Simulation summary

We ran GGA-PBE on a sheet of WMoO6 (Pm) (1 layer) and found that its mean electron effective mass is 0.52 electron masses. When Cd6SeSTe4 (Cm) is calculated with LAK, the mean electron effective mass is 0.11 electron masses. When ordered Hf0.5Zr0.5SnO4 (P-1) is calculated with optB88-vdW, the mean electron effective mass is 0.42 electron masses. When a sheet of HfSSe (P21/m) (1 layer) is calculated with r2SCAN+D3(BJ) (remark: doubtful), the mean electron effective mass is 0.41 electron masses.